Calculated properties

## Si-site S at the Σ11 symmetric tilt grain boundary with (113) boundary plane and [1-10] tilt axis in fluorite CoSi2, one solute atom per 0.94 nm²
r2SCAN meta-GGA results
remark: not checked against measurements
energy change on moving the solute from a substitutional site in bulk CoSi2 to the most stable segregation site: -0.36 eV